First-principles data

HSE predicts that Pb<sub>2</sub>Cr [P6<sub>2</sub>22] has a magnetic moment of 1.5 μB/atom.
GGA-PBEsol predicts that PtErO<sub>2</sub> [R-3m] has a magnetic moment of 0.8 μB/atom.
In experiments on Fe3C (cementite, Pnma), the saturation moment per atom is 1.2 μB (291 K, average per Fe atom at 18 C). SCAN gives Fe3C [P6322] a magnetic moment of 1.7 μB/atom.
GGA-PBEsol predicts that FeCo3Pt [P21/m] (+0.75% biaxial strain in the (001) plane) has a magnetic moment of 1.6 μB/atom.
Hartree-Fock gives C10H12Br2CuN4O2 [P-1] (at 2 GPa) a magnetic moment of 0.0 μB/atom.
GGA-PBEsol gives Al<sub>2</sub>CoTi<sub>2</sub> [R3m] a magnetic moment of 0.1 μB/atom.
LAK gives ScCrO4 [I41/amd] (started as I41/amd) a magnetic moment of 0.2 μB/atom.
optB88-vdW gives NiAgB2F8 [P-3m1] a magnetic moment of 0.1 μB/atom.